Computed values

At the LAK on r2SCAN geometries level, an O atom (bonded to 1 In, 1 Ga and 1 Zn; to 2 In, 1 Ga and 1 Zn without the defect; 3.67 Å from the defect) at interstitial H (charge -1; as a hydroxyl; nearest metals In at 2.6 Å, Ga at 2.6 Å, In at 2.6 Å, Ga at 2.9 Å and Ga at 3.3 Å) in a-InGaZnO (In:Ga:Zn = 1:2:1) (remark: such values missed their lab check; a learned potential made the glass; metals trap two of the electrons, and in HSE06 such forms are almost never as stable as charge +1; includes a lasting rearrangement of the glass; the sign means little, as η is near 1) shows a quadrupole coupling C_Q of ¹⁷O of -3.68 MHz. According to r2SCAN-D4/SMD//B3LYP-D4, Ge–Si bond oxidation in GeH2(SiH3)-SiH3 (SiGe model cluster) by aqueous HO2⁻ (stepwise oxidation mechanism, 2 additional explicit waters, etchant concentration 1 mol/L) (remark: this method missed its lab check; the change with temperature is unreliable; ωB97M-V's barriers for Ge and SiGe are far above those from measured etch rates) has a log10 of the Eyring rate per bond in s⁻¹ (80 °C, 1 mol/L of etchant) of 6.7. According to ωB97M-V//ωB97X-D3(BJ), the gas-phase dissociative electron attachment e⁻ + Al(EtCp) → Al⁻ + EtCp (remark: not checked against measurements) has a thermochemical threshold energy at 0 K of 3.70 eV. According to B2GP-PLYP-D3(BJ)//ωB97X-D3(BJ), the gas-phase dissociation iPrCpH → C8H11 (SMILES C[C](C)C1=CC=CC1) + H (parent molecule: 1-isopropylcyclopentadiene) (remark: not checked against measurements; spin-contaminated) has a bond dissociation energy at 0 K of 3.25 eV.